| Compound | Symmetry | Theory | Average volume per atom [Å3/atom] |
|---|---|---|---|
| CMoW | P21/c, monoclinic | GGA-PBEsol | 12 |
| ordered Cd0.25Mg0.75O | Pm, monoclinic | MACE-MPA-0 (machine-learned potential) | 13 |
| ordered FeSe0.5Te0.5 | Pmmn, orthorhombic | MACE-MPA-0 (machine-learned potential) | 17 |
| ordered HgS0.5Te0.25Se0.25 | Pm, monoclinic | GGA-PBEsol | 28 |